Computed values

Mn-Fe compound MnFe3 (C2/m, monoclinic) by RPBE (remark: doubtful: it includes the strain energy of another functional's geometry) → formation energy from the elements 0.13 eV/atom
Mg4Ni3 (C2/m) by MACE-MPA-0 (machine-learned potential) → bulk modulus 68 GPa
VPtTe4 (vanadium platinum telluride) (P2/m, monoclinic), 2 GPa by PET-OMat-S (machine-learned potential) → cell volume per atom 25.6 Å3/atom
delafossite copper indium oxide (R-3m, rhombohedral) by PET-MAD-S 1.6 (machine-learned potential) → elastic stiffness constant C44 17.67 GPa, Poisson's ratio (Voigt–Reuss–Hill average) 0.375, longitudinal sound speed in the polycrystalline material 5.346 km s⁻¹, transverse acoustic velocity vT in polycrystalline form 2.388 km s⁻¹, Debye temperature from elastic constants 335.6 K
YTaO4 (P-4m2) by LDA → direction-averaged hole mass mh (harmonic mean) 1.309 mₑ
Fe-Co-Ni compound FeCo2Ni (P4/mmm, tetragonal), biaxial ε∥ = +1.2%, (001) plane by PBEsol → near-Fermi-level density of states (DOS, window half-width ≈ 0.2 eV) 1.124 states/eV per atom, ⟨vF⟩ 2.853 10⁵ m/s, degree of spin polarisation around EF -63.16 %, largest local magnetic moment (spin contribution) 2.391 μB, strain energy per atom 2.607 meV/atom, mean biaxial stress (tension positive) 3.410 GPa
In2GaAlP4 (indium gallium aluminum phosphide) (Cm, monoclinic) by HSE06@PBE → computed direct gap Eg,dir 2.046 eV
BiSbTe3, sheet by HSE06 → computed direct gap Eg,dir 1.422 eV
CdZnS2 (P-4m2) by PBE → computed direct gap Eg,dir 1.310 eV
wurtzite InSb (P63mc), +2.4% uniaxial strain along [1-100] by PET-OMat-S (machine-learned potential) → min. optical phonon freq. at Γ (imag. as negative) 31.85 1/cm
Sc-Mn-Ga compound ScMnGa3 (P4/mmm, tetragonal) by PBE → cell parameter a 6.224 Å, unit cell dimension c 6.356 Å
HfPtS4 (P2/m), +1.5% biaxial strain in the (100) plane by r2SCAN+D3(BJ) → d_max from S to its first coordination shell 2.549 Å, relative change in the (100) interplanar spacing -1.290 %